{"formula": "TaWGe", "sg": "P31m", "case": "Ti substituting for Ta, 1 in 9", "xc": "MACE-MPA-0 (machine-learned potential)", "ΔE_sub [eV]": -0.62}
{"formula": "CaZr4Zn5", "sg": "P4/mmm", "case": "(101) surface, 13.2 Å film", "xc": "r2SCAN", "WF [eV]": 3.70}
{"formula": "orthorhombic HfSc₄N₅", "sg": "Immm, no. 71", "xc": "GAM", "D(E) averaged from about 0.2 eV below to about 0.2 eV above EF [states/eV per atom]": 0.143}
{"formula": "tetragonal AuNi₃La₂As₄", "sg": "P4̄m2, no. 115", "case": "neutral H interstitial, 30-atom simulation cell", "xc": "MS1", "D(E) averaged from about 0.4 eV below to about 0.4 eV above EF [states/eV per atom]": 0.408}
{"formula": "MnPd4Cu2Ni2", "sg": "Imm2", "xc": "PBEsol", "volume per atom [A^3/atom]": 12.8}
{"formula": "trigonal RhPCl₂", "sg": "P3m1, no. 156", "xc": "vdW-DF2", "electron band mass [m0]": 0.67}
{"formula": "tetragonal Ag₂ScSb", "sg": "P4/mmm, no. 123", "xc": "r2SCAN+D3(BJ)-ATM+SOC", "D(E) averaged from about 0.4 eV below to about 0.4 eV above EF [states/eV per atom]": 0.282}
{"formula": "tetragonal Ir₂WV", "sg": "P4/mmm, no. 123", "case": "neutral He interstitial, 32-atom simulation cell", "xc": "r2SCAN", "D(E) averaged from about 0.4 eV below to about 0.4 eV above EF [states/eV per atom]": 0.699}
{"formula": "trigonal TiLiRb₂Cl₆", "sg": "P3̄m1, no. 164", "case": "(101̄0) face, d_slab = 6.0 Å", "xc": "HSE06", "remark": "doubtful: the cells may differ in a second way, such as a distortion that only some of them made, so their differences needn't come from the stated change", "computed band gap Eg [eV]": 2.69}
{"formula": "trigonal PdCoSb₂", "sg": "P3̄m1, no. 164", "case": "(101̄0) face, d_slab = 6.8 Å", "xc": "r2SCAN", "⟨dNN⟩ [Å]": 2.549, "film thickness (nucleus to nucleus) [Å]": 5.469, "shortest interatomic distance [Å]": 2.516}
{"formula": "monoclinic Al₂SeSTe", "sg": "Cc, no. 9", "xc": "PBEsol", "remark": "doubtful", "hole effective mass mh* harmonically averaged over directions [m0]": 1.768}
{"formula": "tetragonal Sc₂AsSb", "sg": "P4/mmm, no. 123", "case": "Bi at the As position, substitution level 1/8", "xc": "PBEsol", "D(E) averaged from about 0.4 eV below to about 0.4 eV above EF [states/eV per atom]": 0.199}
{"formula": "rhombohedral AuLaO", "sg": "R3̄m, no. 166", "case": "(112̄0) face, d_slab = 8.1 Å", "xc": "PBEsol", "surface energy γ [J/m2]": 0.73}
{"formula": "monoclinic V₂MnCa₂O₈", "sg": "C2/m, no. 12", "xc": "PBEsol", "Ca₂V₃O₈–Ca₂Mn₃O₈ mixing energy (C2/m endmembers as reference) [meV atom⁻¹]": -16.81, "Poisson's ratio (Voigt–Reuss–Hill average)": 0.321, "longitudinal wave velocity of the polycrystalline aggregate [km/s]": 7.259, "vt (polycrystal) [km/s]": 3.730, "ΘD (elastic) [K]": 551.0}
{"formula": "tetragonal Ni₂PdCo₃", "sg": "P4/mmm, no. 123", "case": "(101) face, d_slab = 7.3 Å", "xc": "HISS", "D(E) averaged from about 0.2 eV below to about 0.2 eV above EF [states/eV per atom]": 0.241, "DOS spin polarization near EF [%]": -13.62, "largest atomic spin magnetic moment [μ_B]": 2.353}
{"formula": "orthorhombic PdRa₂O₃", "sg": "Immm, no. 71", "case": "(001) face, d_slab = 20.2 Å", "xc": "rMS-RPBEl", "remark": "doubtful: it includes the strain energy of another functional's geometry", "surface energy γ [J/m2]": 0.23}